Computed values

Within PBEsol on r²SCAN geometries, an interstitial Mn impurity in hydrogenated silicon carbonitride dielectric (amorphous SiCN:H, [H] = 39 at.%) (charge +3, Fermi level at mid-gap, mean over cells' lowest sites) (remark: not checked against measurements; the glass is a bond-switching model; charge or spin leaves the guest in some cells; the glass settled further in some cells; this method may prefer other sites) is found to have a solution energy (against bulk Mn) of 6.40 eV and a solution energy (against a free Mn atom) of 1.85 eV.

the gas-phase dissociative electron attachment e⁻ + LaCl2(OtBu) → LaCl(OtBu)⁻ + Cl was studied in CCSD(T)//ωB97X-D3(BJ) (remark: not checked against measurements), where its thermochemical threshold energy at 0 K equals 4.13 eV.

An O atom (bonded to 2 In and 1 Zn; to 3 In and 1 Zn without the defect; 3.85 Å from the defect) at an O vacancy with one H 4.0 Å away (charge -1; as H on metal; the missing O was bonded to 1 In, 1 Ga and 1 Zn; the metals nearest to the vacant site are Ga at 1.4 Å, In at 1.7 Å, Zn at 2.2 Å, Zn at 3.3 Å and In at 3.5 Å) in InGaZnO4 in the amorphous phase was studied in HSE06 on r²SCAN geometries (remark: such values missed their lab check; a learned potential made the glass; metals trap two of the electrons, and in HSE06 such forms are almost never as stable as charge +1), where its quadrupole coupling C_Q of ¹⁷O equals 4.31 MHz.

Interstitial platinum (Pt_i) in α-gallium mononitride (charge +1, spin 1/2, about C1 symmetry, nucleus: Pt with 3 N at 1.95 to 2.45 Å and 5 Ga at 2.23 to 2.67 Å, part of the defect and with the most spin) was studied in DD-PBE0 on HSE06 geometries (remark: transition-metal guests' couplings missed their lab check; the orbital term is left out, and may be large), where its axial ¹⁹⁵Pt hyperfine coupling b (A∥ = a + 2b) equals -175 MHz.

Within r²SCAN, grain boundary diffusion of Si along the Σ5 (210)[001] symmetric tilt grain boundary in fcc Al (remark: this method missed its lab check) is found to have a migration barrier of the pair of substitutional Si and a vacancy on Al sites (along [001]) of 0.55 eV, a migration barrier of the pair of substitutional Si and a vacancy on Al sites (along [1-20]) of 0.62 eV, a migration barrier of the Si interstitial or interstitialcy (along [001]) of 0.59 eV and a migration barrier of the Si interstitial or interstitialcy (along [1-20]) of 0.98 eV.

Within r²SCAN on HSE06 geometries, Zn on Ge's site in rutile GeO2 (P42/mnm) (charge 0, spin 1, about Cs symmetry, nucleus: O with 3 Ge at 1.89 to 1.90 Å, 2.63 Å from the atom with the most spin, mean of 2 alike) (remark: in a test radical the isotropic part was over 25% off the all-electron value) is found to have an isotropic ¹⁷O hyperfine coupling a of -1.18 MHz and an axial ¹⁷O hyperfine coupling b (A∥ = a + 2b) of -3.48 MHz.

Within r²SCAN, an O atom (bonded to 3 Ga; 2.86 Å from the defect) at interstitial H (charge -1; as H on metal; nearest metals Ga at 1.5 Å, Ga at 2.7 Å, Ga at 2.8 Å, Ga at 2.9 Å and Ga at 3.1 Å) in amorphous In-Ga oxide (In:Ga = 1:5) (remark: not checked against measurements; a learned potential made the glass; usually not the lowest form at this charge; without the cell's charged background, about 0.2 eV higher per unit of positive charge; with the core hole its sign may differ) is found to have an initial-state O 1s binding-energy shift (relative to its element's mean in the defect-free film) of 0.06 eV and an initial-state O 1s binding-energy shift (relative to the same atom without the defect) of 0.01 eV.

Within harmonic transition-state theory on optB88-vdW//rev-vdW-DF2, the reaction H2O* + I* → HI* + OH* on Al/Cu-terminated η2-CuAl(001) (axes b < c < a) (remark: the same calculation in rev-vdW-DF2 missed its lab check on barriers; a lower minimum lies just before the saddle) is found to have a log10 of the forward rate constant in s⁻¹ (200 °C, per site at unit coverages) of 4.7, a log10 of the forward rate constant in s⁻¹ (300 °C, per site at unit coverages) of 6.3 and a log10 of the forward rate constant in s⁻¹ (400 °C, per site at unit coverages) of 7.5.

Within LAK on r²SCAN geometries, an O atom (bonded to 2 In, 1 Ga and 1 Zn at 1.84 to 2.20 Å) in amorphous InGaZnO_x (In/Ga/Zn molar ratio 3/2/1) (defect-free, quenched sample 5) (remark: such values missed their lab check; a learned potential made the glass) is found to have a quadrupole coupling C_Q of ¹⁷O of 2.11 MHz.

Pd on Hf's site in HfZrO4 (P21) (an ordered alloy) was studied in HSE (remark: less sure for a partly filled d or f shell; a charge may not be stable; the host's gap may be too narrow), where its transition level above valence band (+1/0) equals 0.83 eV and its transition level below conduction band (+1/0) equals 4.90 eV.

Within r²SCAN molecular dynamics, the recoil ejection of O from the surface of ruthenium (10-10) (clean starting surface, added oxygen coverage 1.1 nm⁻²) (kick along the outward normal to the O atom, which has 3 O-Ru bonds to the surface and is outermost, 0.92 nm² cell at 0 K, one trajectory after a recoil of 6.261 eV) is found to have a rise of the O (at 6.44 fs) of 0.53 Å, a rise of the O (at 14.37 fs) of 1.06 Å, a rise of the O (at 24.67 fs) of 1.57 Å, a rise of the O (at 37.63 fs) of 2.06 Å and a rise of the O (at 53.37 fs) of 2.50 Å.

Within r²SCAN+rVV10, the ligand transfer F* + SnCl4 → Cl* + SnFCl3, which hands Cl to a top Zr atom (originally bonded to 6 F) on (100) surface of β-ZrF4 (1.54 nm² cell) is found to have a length of the new Cl-Zr bond in the product of 2.32 Å.

Within binary-encounter-Bethe (BEB) theory on G0W0 levels//ωB97X-D3(BJ), gaseous TaCl4(OPh) (name: tetrachloro(phenoxo)tantalum) (remark: not checked against measurements) is found to have a total electron-impact ionization cross section at 10 eV of 0.170 Å², a total electron-impact ionization cross section at 12 eV of 1.03 Å², a total electron-impact ionization cross section at 15 eV of 4.77 Å², a total electron-impact ionization cross section at 20 eV of 12.4 Å², a total electron-impact ionization cross section at 30 eV of 22.8 Å² and a total electron-impact ionization cross section at 50 eV of 31.2 Å².

Within HSE06 (relaxed in HSE06) + transition-state theory with r²SCAN prefactors, hydrogen interstitial (H_i) in amorphous Ga2O3 (180-atom sample no. 5) (remark: a learned potential made the glass; the activation energy is too high, to judge by measurements) is found to have a log10 of the defect's diffusivity in cm²/s (charge +1, at 100 °C) of -19.0, a log10 of the defect's diffusivity in cm²/s (charge +1, at 200 °C) of -15.3, a log10 of the defect's diffusivity in cm²/s (charge +1, at 300 °C) of -12.9 and a log10 of the defect's diffusivity in cm²/s (charge +1, at 400 °C) of -11.2.

the product complex of the gas-phase protolysis Rh(cod)Cp + HBr → Rh(cod)Br + CpH (singlet; cod: 1,5-cyclooctadiene) was studied in ωB97M-V//ωB97X-D3(BJ) (remark: not checked against measurements), where its enthalpy at 298 K relative to the separated reactants equals -22.1 kJ/mol.

[MoOCl2(OH)3]2− in water (distorted octahedral, doublet) was studied in B3LYP-D4/C-PCM with no outer waters, where its bond length from Mo to Cl equals 2.600 Å, its bond length from Mo to oxo equals 1.717 Å, its shortest bond length from Mo to hydroxide equals 1.966 Å and its longest bond length from Mo to hydroxide equals 2.017 Å.

An N atom (bonded to 3 Si at 1.74 to 1.78 Å; 4.3 Å from the defect's centre; 4.5 Å into the amorphous Si3N4 from the interface) at an N vacancy (charge +1; 1.6 Å into the amorphous Si3N4 from the interface) in a stack of Si3N4/Si(001) was studied in PBEsol ΔSCF on HSE06 geometries (remark: atoms' shifts narrowly missed their lab check; one small model of the interface), where its core-level N 1s binding-energy shift (relative to the mean line inside the amorphous Si3N4 without the defect) equals 0.32 eV, its initial-state part of the N 1s shift (relative to the mean line inside the amorphous Si3N4 without the defect) equals 0.49 eV and its final-state (screening) part of the N 1s shift (relative to the mean line inside the amorphous Si3N4 without the defect) equals -0.17 eV.

Within r²SCAN+rVV10, the ligand transfer O* + MoF6 → O-MoF5* + F*, which hands F to a top Sn atom (originally bonded to 5 O) on clean SnO2(110) (rutile) (1.29 nm² cell) (remark: not checked against measurements; a higher saddle may lie on the way; sensitive to the slab's thickness; the saddle may be that of another motion) is found to have an activation barrier (from the adsorbed state) of 0.04 eV, a transition-state energy (relative to the separated reactants) of -1.70 eV, a reverse barrier of 0.36 eV and an overall barrier (largest rise from any state to a later one) of 0.04 eV.

Sn(OH)3–OSn(OH)3 + H2O (aqueous Sn–O cleavage, SnO2 cluster model) (3 further explicit waters, in pure water, hydrolysis) was studied in ωB97M-V/C-PCM//B3LYP-D4 (remark: this method missed its lab check; the change with temperature is unreliable; the metal has fewer neighbors than in many solids, so may react far more easily than its film; the metal may hold too few waters; ωB97M-V's barriers on metals are below measured ones; forms with a further bridge, which can be much lower, were left out), where its log10 of the Eyring rate per bond in s⁻¹ (80 °C, in pure water) equals 5.6 and its log10 of the Eyring rate per bond in s⁻¹ (160 °C, in pure water) equals 6.8.

The reaction Si-O + HCl → Si-Cl + H-O of one molecule with one Si-O bond in amorphous SiOCN network in which 11% of the atoms are hydrogen (simulation cell Si40O40N18C10H14) (at one 1.66 Å bond picked as typical, with the attacked Si bonded to 2 O, 1 N and 1 C, and the leaving O to 2 Si at an angle of 120° to the bond) was studied in r²SCAN+rVV10 (remark: this method missed its lab check on reaction energies; the glass is a bond-switching model), where its free energy of reaction (each gas at 1 bar, 25 °C) equals 2.59 eV, its free energy of reaction (each gas at 1 bar, 400 °C) equals 3.15 eV and its free energy of reaction (each gas at 1 bar, 900 °C) equals 3.87 eV.

the gas-phase ligand exchange Cu(dmap)2 + Al(CH3)3 → Cu(dmap)(CH3) + Al(dmap)(CH3)2 (dmap: 1-dimethylamino-2-propoxide) was studied in r²SCAN-D4//ωB97X-D3(BJ) (remark: not checked against measurements), where its activation enthalpy at 298 K (from separated reactants, doublet path) equals -63.1 kJ/mol.

Within HSE06 on r²SCAN+rVV10 geometries, Pca2₁ Hf0.5Zr0.5O2 with Al on 3.12% and P on 3.12% of the cation sites (stress-free, one quasi-random Hf15Zr15AlPO64 cell, lowest unconstrained path found for polarization reversal in 32 formula units) (remark: not checked against measurements; the saddle is unconfirmed) is found to have a switching barrier of 10.9 meV per formula unit.

Within r²SCAN+rVV10, the band of the antisymmetric Ge-H stretch of GeH2 bonded to Ge (mixed with the antisymmetric Ge-H stretch of GeH2 bonded to two Ge; one mode per cell) at the reacting site after the step Ge2H6(g) → Ge2H5* + H* (at the two atoms of one dimer (bare Ge and bare Ge)) on silicon (001) (clean, 2x1 reconstruction) (2.4 nm² cell) (remark: the product may have lower forms) is found to have a mean length of the stretching bonds of 1.531 Å, a Cartesian force constant between the bond's two atoms (along the bond) of 15.9 eV/Å² and a share of the named motion in the band of 66 %.

Within PBE0-D3(BJ)/SMD//B3LYP-D4, the aqueous cleavage of the Al-P bond of Al(OH)2(H2O)-PH2 (a cluster model of AlP) by HCl (3 further explicit waters, etchant at 1 mol/L, its parts already together, a path on which the metal first binds the new group) (remark: this method missed its lab check; the metal has fewer neighbors than in many solids, so may react far more easily than its film; the metal may hold too few waters; ωB97M-V's barriers on metals are below measured ones) is found to have a Gibbs energy barrier at 25 °C (largest rise from the reactants or any minimum reached first) of 36.4 kJ/mol and a log10 of the Eyring rate per bond in s⁻¹ (25 °C, 1 mol/L of preassociated etchant) of 6.4.

Co diffusion along the Σ13 (431)[-111] symmetric tilt grain boundary in fcc Cu was studied in GGA-PBEsol (remark: the same calculation in r2SCAN missed its lab check; may depend on the cell's width), where its activation energy in the easiest direction minus the bulk's equals -0.85 eV and its activation energy in the easiest direction minus the bulk's, plus the segregation energy equals -0.83 eV.

An O atom (bonded to 3 In and 1 Zn at 2.08 to 2.23 Å) in amorphous indium zinc oxide with an atomic In:Zn ratio of 1:3 (defect-free, quenched sample 6) was studied in LAK on r²SCAN geometries (remark: such values missed their lab check; a learned potential made the glass), where its quadrupole coupling C_Q of ¹⁷O equals -1.83 MHz.

nickel cluster (n = 4) on a bare RuO2(110) substrate (lowest form found, unreacted with the surface) was studied in RPBE (remark: the same calculation in r2SCAN+rVV10 missed its lab check; rests on an intact structure that is metastable against reacting with the surface; the slab's magnetism may be an artefact), where its energy to detach one atom as an isolated adatom equals 1.03 eV and its energy to split into adsorbed clusters of 2 and 2 atoms equals 1.46 eV.

The band of the antisymmetric C-H stretch of CH3 bonded to Mo and Si (2 modes per cell) at the reacting site before the step Cl* + SiMe3* → SiMe3Cl (earlier: SiMe3Cl dissociates at its bond to Cl) on bare (110)-oriented Mo (1.1 nm² cell) was studied in r²SCAN+rVV10 (remark: not checked against measurements), where its infrared intensity (per cell, field normal to the surface) equals 0.0 km/mol.

Within transition-state theory on HSE06-D3(BJ) on r²SCAN+rVV10 geometries, one F atom on free-standing graphene with a four-atom hole (one C and its three neighbours) whose 6 rim atoms each carry one H (remark: not checked against measurements; only between two bound sites, not for getting free; leaving the opening costs more; rough, by a factor of ten or more; no tunnelling) is found to have a log10 of the rate of crossing the barrier through the sheet in s⁻¹ (from where it lands, 25 °C) of -1.7 and a log10 of the rate of crossing the barrier through the sheet in s⁻¹ (from where it lands, 400 °C) of 6.6.

Within r²SCAN on r²SCAN+rVV10 geometries, a free-standing (0001) film of 6 cation layers cut from hexagonal (P-3m1) La2O3 (indexed on a 3.9 × 3.9 × 6.1 Å cell, 2×2 cell, bare, doped with 1 Sc for La per 53 Å² cell, dopants in the second cation layer) (remark: the same calculation in r2SCAN+rVV10 missed its lab check) is found to have a segregation energy from the film's middle (negative if favorable) of -0.107 eV per Sc.

anatase TiO2 (I41/amd) doped with Si on 6.25% of the Ti sites (1.8×10²¹ cm⁻³) (periodic array of neutral dopants, at the undoped r2SCAN lattice, no spin-orbit coupling) was studied in r²SCAN (remark: not checked against measurements), where its shift of the valence band edge on doping (aligned at the host's cores) equals 0.065 eV, its spectral weight kept by the valence band edge equals 96 %, its share of the valence band edge on Si equals 0.0 %, its shift of the conduction band edge on doping (aligned at the host's cores) equals 0.072 eV, its spectral weight kept by the conduction band edge equals 93 % and its share of the conduction band edge on Si equals 0.1 %.

the gas-phase dissociative electron attachment e⁻ + MnCp(CO)2(N2) → Mn(CO)2(N2)⁻ + Cp was studied in r²SCAN-D4//ωB97X-D3(BJ) (remark: not checked against measurements; the double hybrid and the other functionals disagree; a ground state's spin is unsure), where its thermochemical threshold energy at 0 K equals 3.22 eV.